DFT results

DFT-PBEsol predicts that a (0001)-oriented omega-titanium surface (film thickness 6.5 Å) has a surface energy of 2.10 J/m2. In the lab, Ti (phase not stated) shows a mean surface energy of 1.7 J/m² (high temperature, printed temperature unit doubtful).
DFT-PBE gives the (100) surface of Ta2Mo2CN (I-4m2) (4.3 Å film) a work function of 3.66 eV.
SevenNet-l3i5 (machine-learned potential) predicts that monoclinic Al₂Cu₃Pt₅ (C2/m, #12) has a shear modulus (Hill average) of 43.93 GPa and a Young's modulus (Hill average) of 122.2 GPa.
DFT (LDA) predicts that a (100) slab of titanium dioxide(B) (C2/m, #12) (film thickness 11.6 Å) has a surface energy of 0.96 J/m2. Experiment gives TiO2 (rutile, P42/mnm) a mean surface energy of 2.2 J/m² (surface enthalpy).